Simulation summary

LiHgC$_{12}$ (P6/mmm); GFN1-xTB (tight binding); lowest optical-branch frequency at the BZ center (negative for an imaginary mode) 11.79 1/cm
HfNb$_{3}$N$_{4}$ (R-3m); PET-MAD-S 1.6 (machine-learned potential); lowest optical-branch frequency at the BZ center (negative for an imaginary mode) -114.0 1/cm
4H-ZnSe, ε$_{biax}$ = +3.6% in the (0001) plane; DFT (PBEsol); lowest optical-branch frequency at the BZ center (negative for an imaginary mode) 36.86 1/cm
SrCa2F6 (I4/mmm), -2% biaxial strain in the (001) plane; r2SCAN+D3(BJ); lowest optical-branch frequency at the BZ center (negative for an imaginary mode) 111.3 1/cm; mean electronic dielectric constant ε$_{∞}$ 2.210; directionally averaged long-wavelength refractive index 1.487; Δn (n$_{e}$ − n$_{o}$) 0.013
Hf$_{6}$C$_{5}$ (C2/m); PET-OMAD-S (machine-learned potential); lowest optical-branch frequency at the BZ center (negative for an imaginary mode) 134.3 1/cm
EuGe2-type CaSi$_{2}$, -2.25% (11-20) biaxial strain, out-of-plane dimension fixed; MACE-MPA-0 (machine-learned potential); lowest optical-branch frequency at the BZ center (negative for an imaginary mode) 190.8 1/cm
3R-MoSSe (R3m), under uniaxial strain of -2% in the [11-20] direction; PBE+D3(BJ); lowest optical-branch frequency at the BZ center (negative for an imaginary mode) 206.0 1/cm; mean electronic dielectric constant ε$_{∞}$ 13.99; directionally averaged long-wavelength refractive index 3.740
ZrS$_{2}$, atomically thin sheet, -0.75% uniaxial strain along the shortest lattice vector; PET-MAD-S 1.6 (machine-learned potential); lowest optical-branch frequency at the BZ center (negative for an imaginary mode) 164.0 1/cm
cubic Laves phase YAl$_{2}$, under 1 GPa pressure; r2SCAN meta-GGA; lowest optical-branch frequency at the BZ center (negative for an imaginary mode) 167.9 1/cm
CdCo$_{3}$O$_{4}$ (P3m1); PET-OMat-S (machine-learned potential); lowest optical-branch frequency at the BZ center (negative for an imaginary mode) 41.31 1/cm
Cd$_{3}$InAlO$_{6}$ (R3m); SevenNet-l3i5 (machine-learned potential); lowest optical-branch frequency at the BZ center (negative for an imaginary mode) 30.15 1/cm
TiSi2 (Fm-3m); DFT (PBE); lowest optical-branch frequency at the BZ center (negative for an imaginary mode) 191.7 1/cm
Mo2S3Se (P3m1), +1.5% uniaxial strain along [1-100]; PBE+D3(BJ); lowest optical-branch frequency at the BZ center (negative for an imaginary mode) 33.33 1/cm
ordered Ta$_{0.25}$Nb$_{0.75}$Sb (Pmm2); DFT (PBE); lowest optical-branch frequency at the BZ center (negative for an imaginary mode) 52.37 1/cm
GaAlP2 (P-4m2), at 3 GPa; r2SCAN meta-GGA; lowest optical-branch frequency at the BZ center (negative for an imaginary mode) 126.3 1/cm
ordered Ga$_{0.5}$Al$_{0.5}$As$_{0.5}$Sb$_{0.5}$ (P3m1); DFT-LDA; lowest optical-branch frequency at the BZ center (negative for an imaginary mode) 48.59 1/cm
RuCoSnAl (P4mm); MACE-MPA-0 (machine-learned potential); lowest optical-branch frequency at the BZ center (negative for an imaginary mode) 130.9 1/cm
Y$_{2}$CoSn$_{8}$ (P4/mmm); DFT (PBE); lowest optical-branch frequency at the BZ center (negative for an imaginary mode) 33.90 1/cm
LiCuAg$_{6}$O$_{4}$ (C2); MACE-MPA-0+D3(BJ) (machine-learned potential); lowest optical-branch frequency at the BZ center (negative for an imaginary mode) 46.86 1/cm
CoCuAl2 (P4/mmm); MACE-MPA-0 (machine-learned potential); lowest optical-branch frequency at the BZ center (negative for an imaginary mode) 110.9 1/cm
hexagonal LiO (P6$_{3}$/mmc), ε$_{biax}$ = +1.5% in the (0001) plane; DFT (PBEsol); lowest optical-branch frequency at the BZ center (negative for an imaginary mode) 132.5 1/cm; mean electronic dielectric constant ε$_{∞}$ 3.195; directionally averaged long-wavelength refractive index 1.787; Δn (n$_{e}$ − n$_{o}$) 0.322
AlB5N3P3 (Amm2); GFN1-xTB (tight binding); lowest optical-branch frequency at the BZ center (negative for an imaginary mode) -316.7 1/cm
Al3InP4 (P-43m), +1% biaxial strain in the (001) plane; SevenNet-l3i5 (machine-learned potential); lowest optical-branch frequency at the BZ center (negative for an imaginary mode) 101.9 1/cm
CuAl$_{5}$ (Pmmn); PET-OMat-S (machine-learned potential); lowest optical-branch frequency at the BZ center (negative for an imaginary mode) -29.32 1/cm